According to r2SCAN meta-GGA, a Zn atom (bonded to 4 O; 3.97 Å from the defect) at interstitial H (charge +1; as a hydroxyl; nearest metals Zn at 2.3 Å, Zn at 2.4 Å, Zn at 2.5 Å, Zn at 2.6 Å and In at 2.7 Å) in amorphous In-Ga-Zn oxide (In:Ga:Zn = 1:1:4) (remark: not checked against measurements; a learned potential made the glass; without the cell's charged background, about 0.2 eV higher per unit of positive charge; with the core hole its sign may differ) has a Zn 1s binding energy shift in the initial-state approximation, relative to the Zn mean in the pristine film of 0.08 eV and a Zn 1s BE shift (initial state only, same atom, defective minus pristine) of -0.01 eV.
At the r2SCAN on r2SCAN+rVV10 geometries level, the reaction Si-O + H2S → Si-SH + H-O of one molecule with one Si-O bond in organosilica glass (SiCOH) with Si:CH3 = 3:2 (model composition Si27C18O45H54) (site selected for a low-energy activated complex, Si–O distance 1.63 Å, first shell of 3 O and 1 C for the attacked Si and 2 Si for the leaving O, Si–O–Si = 140°) (remark: not checked against measurements; the glass is a bond-switching model) shows an energy of the unreacted molecule adjacent to the bond vs. the isolated molecule and guest-free glass of -0.14 eV.
At the LAK on r2SCAN geometries level, a Ga atom (bonded to 4 O; 3.41 Å from the defect) at interstitial H (charge +1; as a hydroxyl; nearest metals Zn at 2.5 Å, Ga at 2.7 Å, In at 2.8 Å, Zn at 2.9 Å and Zn at 3.0 Å) in low-density non-crystalline InGaZnO4 (mass density 5.53 g/cm³) (remark: such values missed their lab check; a learned potential made the glass) shows a C_Q (e²qQ/h) of ⁷¹Ga of -27.9 MHz.
According to r2SCAN + T-matrix and Boltzmann transport, aluminum-site silicon (Si_Al) in wurtzite aluminium nitride (q = +1, defect density 1×10²⁰ cm⁻³, without phonon-carrier scattering, orientational average) (remark: this method missed its lab check on dopants that give free carriers) has a lattice thermal conductivity at 300 K with defect scattering from the mass difference only of 344 W/(m K).
According to HSE06 on r2SCAN geometries, an O atom (bonded to 2 In and 1 Ga at 1.85 to 2.20 Å) in amorphous indium gallium oxide with an atomic In:Ga ratio of 3:1 (defect-free quenched configuration #3) (remark: such values missed their lab check; a learned potential made the glass) has an oxygen-17 quadrupolar coupling C_Q of 5.03 MHz.
According to ωB97M-V/SMD//B3LYP-D4, the second transition state in the aqueous cleavage of the Si-O bond of Si(OSiH3)F2-OSiH3 (a cluster model of SiO2) by acetic acid (3 further explicit waters, etchant at 1 mol/L, associative path; at this point: Si-O breaks and 2 H transfers) has a Si-O WBO (bond to leaving group) of 0.21, a charge of the central Si in Knizia's intrinsic atomic orbital scheme of 2.02 e and an IAO partial charge of the leaving oxygen atom of -0.87 e.
At the DFT (PBEsol) level, a 2-atom Rh cluster on β-Si3N4(10-10) with 4.5 NH2 and 4.5 NH per nm² (lowest form found, unreacted with the surface) (remark: the same calculation in r2SCAN+rVV10 missed its lab check; an atom lies within the surface; may include a change of the surface itself) shows an energy released per atom when isolated adatoms aggregate into the cluster (positive if exothermic) of 0.38 eV and an adatom detachment energy (one atom, final state an isolated adatom) of 0.75 eV.
According to HSE06 hybrid DFT, a Ge vacancy near the interface of SiO2 on relaxed Si0.75Ge0.25(001) (7.9 Å into the Si0.75Ge0.25 from interface 1, at a site bonded to 1 Ge + 3 Si) (remark: one site in one model) has an integrated spin density in charge state -3 of 1 Bohr magnetons, a minimum Si-Ge distance across the vacancy (q = -3) of 3.05 angstrom and a largest Hirshfeld atomic magnetic moment, on Si, in charge state -3 of 0.30 Bohr magnetons.
At the r2SCAN+rVV10 level, the reaction HCl(g) → Cl(surface) + 1/2 H2(g) on (0001) surface of ruthenium with a quarter monolayer of oxygen in a (2×2) array of hcp hollows, following uptake of 4.0 chlorine atoms per square nanometer (1.01 nm² surface cell) (remark: this method missed its lab check; a rebuilt layer, which a real surface needn't reach) shows an average reaction energy from zero to this coverage of -1.41 eV.
According to r2SCAN meta-GGA, the recoil ejection of SiH3 from the surface of initially bare Si(100), with buckled dimers (p(2×2)), then modified (added H: 13.5 per nm²) (kick along the outward normal to the group SiH3 as a whole, which has 1 Si-Si bond to the surface and whose Si lies 0.90 Å below the highest atom, 1.18 nm² cell at 0 K) (remark: on a coarse k-mesh that may miss the band edges) has a calculated electronic band gap of the surface slab before the recoil impulse of 1.91 eV.
According to CCSD(T)//ωB97X-D3(BJ), the gas-phase dissociative ionization e⁻ + ZnMeBr → ZnBr + CH3⁺ + 2 e⁻ (remark: not checked against measurements) has a thermodynamic energy threshold E_thr at 0 K of 13.05 eV.
At the rev-vdW-DF2 level, breakdown of CH2OH already adsorbed on Co/Si-terminated CoSi(100) into CH2* and OH* (remark: this method missed its lab check) shows an intrinsic activation energy of the surface step, from the adsorbed reactant of 0.15 eV.
At the HSE06 on r2SCAN+rVV10 geometries level, polar orthorhombic (Pca21) Hf0.5Zr0.5O2 with Al on 3.12% of the cation sites, Y on 3.12% of the cation sites and compensating vacancies on 1.56% of the O sites (stress-free, one quasi-random Hf15Zr15AlYO63 cell, uniform polarization reversal with the polar and spacer layers swapping roles) (remark: another path to the same state is lower) shows a calculated bandgap energy (at the transition state) of 5.46 eV.
At the rev-vdW-DF2 level, Cl* on Mo(110) with 7.1 pre-adsorbed N* per nm² (surface cell area 1.12 nm²) (remark: this method missed its lab check on clean surfaces; the layer rearranges into a higher form than its reference, and a lower one may exist) shows an energy of adsorption (negative = exothermic) of -3.80 eV and an adsorption energy penalty vs. the clean surface (positive = weaker binding) of 0.62 eV.
According to r2SCAN+rVV10//rev-vdW-DF2, the reaction Ta(cyclo[CCHCHCHCH])(CO)4* → Ta(CO)4* + cyclo[CCHCHCHCH]* on Si-terminated TaSi2(10-12) (remark: this method puts whole depositions too far uphill; the surface itself rearranges) has a reaction energy for separately adsorbed reactants and products of -0.30 eV.
According to HSE06 hybrid DFT, substitutional Mn on the W site in freestanding 2H-WS2 monolayer (remark: a hybrid suits the metal reservoir poorly; not checked against measurements) has a formation energy when neutral (from α-Mn and bcc W) of 2.80 eV.
According to r2SCAN+rVV10, the reaction Si-O + HBr → Si-Br + H-O of one molecule with one Si-O bond in organosilicate glass (SiCOH) with 25% of its bridges as Si-CH2-Si (Si32C16O48H32 model) (site selected for a low-energy activated complex, Si–O distance 1.63 Å, first shell of 3 O and 1 C for the attacked Si and 2 Si for the leaving O, Si–O–Si = 130°) (remark: this method missed its lab check on reaction energies; the glass is a bond-switching model; the attacked bond doesn't fully break) has an E(product) − E(empty glass) − E(free molecule) of 0.55 eV.
At the ωB97M-V/SMD//B3LYP-D4 with no outer waters level, the dication [Zr(C6H6O7)(H2O)5]²⁺ in water (square antiprismatic, singlet, ligand bound by 1 alcohol O and 2 carboxyl O, protonated at carboxyl O ×2; ligand, in any protonation state: citrate) shows a Wiberg bond order from Zr to the ligand's alcohol O of 0.80, a minimum Wiberg bond order between Zr and a carboxyl O of the ligand of 0.32, a highest Zr–O(carboxyl) Wiberg bond order of 0.53, a lowest Zr–O(H2O) WBI of 0.34 and a greatest Zr–Ow Wiberg index among the water ligands of 0.40.
According to DFT (PBEsol), silver hopping between interstitial positions in 3C-carborundum (F-43m) (path: the lowest for long-range travel, charge +1) (remark: not checked against measurements) has a migration energy of 0.99 eV.
At the rev-vdW-DF2 level, the (211) face of tantalum trialuminide (I4/mmm) (outer planes as cut: Al/Al/Ta/Al at depths of 0.0/0.4/0.8/1.3 Å, axes: 3.8 × 3.8 × 8.6 Å) (remark: not checked against measurements) shows a workfunction of 4.62 eV. In the lab, Al3Ta (phase not stated) shows a work function of 3 eV (1500 K, approximate).
At the r2SCAN meta-GGA level, an O atom (bonded to 3 Zn; 2.68 Å from the defect) at an O vacancy (charge +2; the missing O was bonded to 1 Ga and 3 Zn; nearest metals Zn at 2.2 Å, Ga at 2.5 Å, Zn at 2.6 Å, Zn at 2.7 Å and Zn at 3.4 Å) in amorphous phase of In-Ga-Zn-O with 1:3:6 cation stoichiometry (remark: such values missed their lab check; a learned potential made the glass) shows an oxygen-17 quadrupolar coupling C_Q of 4.30 MHz and an electric field gradient asymmetry parameter of 0.53.
At the scalar-relativistic MP2 level, a free pair of neutral scandium and tantalum atoms (most stable electronic state found, E = 0 for the dissociated atoms) (remark: not checked against measurements; lacks spin-orbit coupling, which matters here; far from CCSD(T), as second order isn't enough) shows an interaction potential at an internuclear distance of 1.4 Å of 17.47 eV, an interaction potential at an internuclear distance of 1.5 Å of 9.283 eV and an interaction potential at an internuclear distance of 1.6 Å of 4.286 eV.
At the r2SCAN+rVV10 level, one W adatom on freestanding monolayer h-BN with a ring vacancy of six atoms (remark: not checked against measurements; the atom falls into the opening, which then holds it; leaving the opening costs more) shows a barrier to cross the sheet from its landing position of 0.00 eV.
According to ωB97M-V/SMD//B3LYP-D4, the aqueous oxidation of the Ge-H bond of GeH(GeH3)2-H (a cluster model of germanium) by H2O2 (1 further explicit water, etchant at 1 mol/L, one-step oxidation) (remark: this method missed its lab check; probably too high, as this functional overestimates saddles with a long O-O bond) has a ΔG(separated reactants → TS, 25 °C) for concerted formation of Ge–O and H–O and cleavage of Ge–H and O–O of 163.4 kJ/mol.